1. 2H-MoTe2, point defect H_i: r2SCAN+rVV10 net atomic charge of H from Bader analysis, defect charge state +1 -0.37 e, net atomic charge of H from Bader analysis, defect charge state 0 -0.33 e